First-principles data

Ru2Al3 (I4/mmm, No. 139), freestanding (001) thin film (t = 1.43 nm), 10 atomic planes, Al termination top and bottom, bulk-truncated d12(Al–Ru) = 1.26 Å, 300 K, I ∥ [110] by PBEsol on rescaled r2SCAN geometries (remark: not checked against measurements) => G_ball/W 9.00 G₀/nm, specific ballistic conductance Gb/A 0.489 ×10¹⁵ S/m², ratio of ballistic conductance per cross-sectional area to that of the bulk 0.945, CRTA conductivity divided by the bulk value at identical τ 1.10